| Compound | Space group | System | Functional | Remark | Result |
|---|---|---|---|---|---|
| In-Pb-Bi compound In₄PbBi₃ | #140 | r2SCAN-relaxed structure | HSE06 | without dispersion, so weakly bound layers or chains may lie too far apart | specific Sharvin conductance, (001) plane 0.176 ×10¹⁵ S/m²; specific Sharvin conductance, (100) plane 0.378 ×10¹⁵ S/m²; specific Sharvin conductance, (110) plane 0.357 ×10¹⁵ S/m²; specific Sharvin conductance, (101) plane 0.337 ×10¹⁵ S/m²; specific Sharvin conductance, (111) plane 0.339 ×10¹⁵ S/m² |
| Au-Hf-Al compound Au₂HfAl | #225 | r2SCAN-relaxed structure | HSE06 | the lattice has imaginary phonons at 295 K in one or more functionals | specific Sharvin conductance, (001) plane 0.518 ×10¹⁵ S/m²; specific Sharvin conductance, (110) plane 0.547 ×10¹⁵ S/m²; specific Sharvin conductance, (111) plane 0.586 ×10¹⁵ S/m² |
| La3Pd4Zn4 | Immm | r2SCAN structure, axes a < b < c | r2SCAN + SOC | - | specific Sharvin conductance, (111) plane 0.479 ×10¹⁵ S/m² |
| antiperovskite Sc₃PbB | - | r2SCAN-relaxed structure | LAK | - | specific Sharvin conductance, (001) plane 0.103 ×10¹⁵ S/m²; specific Sharvin conductance, (110) plane 0.102 ×10¹⁵ S/m²; specific Sharvin conductance, (111) plane 0.106 ×10¹⁵ S/m² |
| Ti-Ni-Cu compound TiNi₂Cu | #59 | a < b setting | r²SCAN | not checked against measurements | specific Sharvin conductance, (001) plane 0.438 ×10¹⁵ S/m²; specific Sharvin conductance, (100) plane 0.779 ×10¹⁵ S/m²; specific Sharvin conductance, (010) plane 0.737 ×10¹⁵ S/m²; specific Sharvin conductance, (110) plane 0.711 ×10¹⁵ S/m²; specific Sharvin conductance, (101) plane 0.629 ×10¹⁵ S/m²; specific Sharvin conductance, (011) plane 0.558 ×10¹⁵ S/m² |
| yttrium nickel germanide YNiGe | #62 | at the r2SCAN equilibrium geometry, lattice constants ordered b < a < c | LAK | - | specific Sharvin conductance, (001) plane 0.370 ×10¹⁵ S/m²; specific Sharvin conductance, (100) plane 0.414 ×10¹⁵ S/m²; specific Sharvin conductance, (010) plane 0.590 ×10¹⁵ S/m²; specific Sharvin conductance, (110) plane 0.543 ×10¹⁵ S/m²; specific Sharvin conductance, (101) plane 0.399 ×10¹⁵ S/m²; specific Sharvin conductance, (011) plane 0.552 ×10¹⁵ S/m² |
| RuSb | Pnma | - | HSE06 | not checked against measurements; this method has a lower state, which isn't used | specific Sharvin conductance, (111) plane 0.616 ×10¹⁵ S/m²; average Sharvin conductance per unit area over all plane orientations 0.564 ×10¹⁵ S/m² |
| zirconium tin phosphide Zr₅Sn₃P | #193 | r2SCAN-relaxed structure | LAK | - | specific Sharvin conductance, (0001) plane 0.362 ×10¹⁵ S/m²; specific Sharvin conductance, (101̄0) plane 0.244 ×10¹⁵ S/m²; specific Sharvin conductance, (112̄0) plane 0.248 ×10¹⁵ S/m²; specific Sharvin conductance, (101̄1) plane 0.335 ×10¹⁵ S/m² |
| Lu5Sn3 | P63/mcm | r2SCAN structure | HSE06 | - | specific Sharvin conductance, (0001) plane 0.217 ×10¹⁵ S/m²; specific Sharvin conductance, (101̄0) plane 0.173 ×10¹⁵ S/m²; specific Sharvin conductance, (112̄0) plane 0.175 ×10¹⁵ S/m²; specific Sharvin conductance, (101̄1) plane 0.205 ×10¹⁵ S/m² |
| tungsten nickel boride W₂NiB₂ | #71 | crystal structure from r²SCAN, cell edges a, b, c in order of increasing length | LAK | - | specific Sharvin conductance, (111) plane 0.420 ×10¹⁵ S/m² |
| La2Ni3 | Cmce | r2SCAN structure, axes a < c < b | LAK | - | specific Sharvin conductance, (001) plane 0.474 ×10¹⁵ S/m²; specific Sharvin conductance, (100) plane 0.466 ×10¹⁵ S/m²; specific Sharvin conductance, (010) plane 0.422 ×10¹⁵ S/m²; specific Sharvin conductance, (110) plane 0.465 ×10¹⁵ S/m²; specific Sharvin conductance, (101) plane 0.461 ×10¹⁵ S/m²; specific Sharvin conductance, (011) plane 0.452 ×10¹⁵ S/m² |
| cubic lanthanum dihydride | - | r2SCAN-relaxed structure | HSE06 | - | specific Sharvin conductance, (001) plane 0.405 ×10¹⁵ S/m²; specific Sharvin conductance, (110) plane 0.424 ×10¹⁵ S/m²; specific Sharvin conductance, (111) plane 0.449 ×10¹⁵ S/m² |
| Ba-Sn compound Ba₃Sn₅ | #63 | at the r2SCAN equilibrium geometry, lattice constants ordered b < a < c | GGA-PBEsol | - | specific Sharvin conductance, (111) plane 0.191 ×10¹⁵ S/m² |
| beta1-Cu3Al | Fm-3m | - | GGA-PBEsol | not checked against measurements; the lattice has imaginary phonons at 295 K in one or more functionals | specific Sharvin conductance, (001) plane 1.05 ×10¹⁵ S/m²; specific Sharvin conductance, (110) plane 1.03 ×10¹⁵ S/m²; specific Sharvin conductance, (111) plane 1.09 ×10¹⁵ S/m²; average Sharvin conductance per unit area over all plane orientations 1.05 ×10¹⁵ S/m² |
| D011 Al₃Ni | - | - | TASK | not checked against measurements | specific Sharvin conductance, (001) plane 0.465 ×10¹⁵ S/m²; specific Sharvin conductance, (100) plane 0.412 ×10¹⁵ S/m²; specific Sharvin conductance, (010) plane 0.517 ×10¹⁵ S/m²; specific Sharvin conductance, (110) plane 0.480 ×10¹⁵ S/m²; specific Sharvin conductance, (101) plane 0.446 ×10¹⁵ S/m²; specific Sharvin conductance, (011) plane 0.475 ×10¹⁵ S/m² |
| silver cadmium antimonide AgCdSb | #216 | r2SCAN-relaxed structure | r²SCAN | without dispersion, so weakly bound layers or chains may lie too far apart | specific Sharvin conductance, (001) plane 0.397 ×10¹⁵ S/m²; specific Sharvin conductance, (110) plane 0.406 ×10¹⁵ S/m²; specific Sharvin conductance, (111) plane 0.419 ×10¹⁵ S/m² |
| C15 ZrMo₂ | - | - | RPBE | not checked against measurements | specific Sharvin conductance, (001) plane 0.618 ×10¹⁵ S/m²; specific Sharvin conductance, (110) plane 0.623 ×10¹⁵ S/m²; specific Sharvin conductance, (111) plane 0.606 ×10¹⁵ S/m²; average Sharvin conductance per unit area over all plane orientations 0.621 ×10¹⁵ S/m² |
| D022 Al3V | I4/mmm | r2SCAN structure | LAK | - | specific Sharvin conductance, (001) plane 0.0979 ×10¹⁵ S/m²; specific Sharvin conductance, (100) plane 0.0686 ×10¹⁵ S/m²; specific Sharvin conductance, (110) plane 0.0650 ×10¹⁵ S/m²; specific Sharvin conductance, (101) plane 0.0764 ×10¹⁵ S/m²; specific Sharvin conductance, (111) plane 0.0709 ×10¹⁵ S/m² |
| Sr-Pd-Bi compound SrPd₂Bi₂ | #129 | r2SCAN-relaxed structure | r2SCAN + SOC | without dispersion, so weakly bound layers or chains may lie too far apart | specific Sharvin conductance, (001) plane 0.188 ×10¹⁵ S/m²; specific Sharvin conductance, (100) plane 0.393 ×10¹⁵ S/m²; specific Sharvin conductance, (110) plane 0.381 ×10¹⁵ S/m²; specific Sharvin conductance, (101) plane 0.376 ×10¹⁵ S/m²; specific Sharvin conductance, (111) plane 0.370 ×10¹⁵ S/m² |
| Y-Pb compound YPb₃ | #221 | r2SCAN-relaxed structure | LAK | - | specific Sharvin conductance, (001) plane 0.757 ×10¹⁵ S/m²; specific Sharvin conductance, (110) plane 0.734 ×10¹⁵ S/m²; specific Sharvin conductance, (111) plane 0.734 ×10¹⁵ S/m² |
| La3Al11 | Immm | r2SCAN structure, axes a < b < c | HSE06 | - | specific Sharvin conductance, (001) plane 0.288 ×10¹⁵ S/m²; specific Sharvin conductance, (100) plane 0.275 ×10¹⁵ S/m²; specific Sharvin conductance, (010) plane 0.292 ×10¹⁵ S/m²; specific Sharvin conductance, (110) plane 0.281 ×10¹⁵ S/m²; specific Sharvin conductance, (101) plane 0.277 ×10¹⁵ S/m²; specific Sharvin conductance, (011) plane 0.297 ×10¹⁵ S/m² |
| yttrium rhodium boride YRh₄B₄ | #137 | r2SCAN-relaxed structure | GGA-PBEsol | - | specific Sharvin conductance, (001) plane 0.416 ×10¹⁵ S/m²; specific Sharvin conductance, (100) plane 0.586 ×10¹⁵ S/m²; specific Sharvin conductance, (110) plane 0.555 ×10¹⁵ S/m²; specific Sharvin conductance, (101) plane 0.573 ×10¹⁵ S/m²; specific Sharvin conductance, (111) plane 0.565 ×10¹⁵ S/m² |
| TaBe2 | Fd-3m | r2SCAN structure | r2SCAN + SOC | - | specific Sharvin conductance, (001) plane 0.438 ×10¹⁵ S/m²; specific Sharvin conductance, (110) plane 0.452 ×10¹⁵ S/m²; specific Sharvin conductance, (111) plane 0.471 ×10¹⁵ S/m² |
| TiIrGe | Pnma | r2SCAN structure, axes b < a < c | r²SCAN | - | specific Sharvin conductance, (111) plane 0.422 ×10¹⁵ S/m² |